r2SCAN+rVV10 with HSE06 band edges predicts that a Ge antisite on the As site in K₂GeAs₂ (Ibam) (optimal growth conditions for forming the defect) has a formation energy (EF = Eg/2) of 0.66 eV.

r2SCAN with HSE06 band edges gives Al on Sn's site in Sr2SnO4 (Cmce) (remark: further charges may be stable) an ε(0/1-) − Ev of 1.48 eV and an Ec − ε(0/1-) of 3.13 eV.

r2SCAN meta-GGA gives a random alloy of Ga0.625Cu0.375N (P63mc) an average volume per atom of 11 Å^3/atom.

r2SCAN+U predicts that a random alloy of CaCu3MnTi3O12 (Im-3) has an energy of mixing of -0.9 meV per atom, an interaction parameter Ω of -0.024 eV per shared site, a net spin magnetic moment per atom of 0.00 Bohr magnetons per atom, a crystallographic density Dx of 5.21 g/cm^3 and a departure of the cell volume from Vegard's law (positive if larger) of 0.0 %.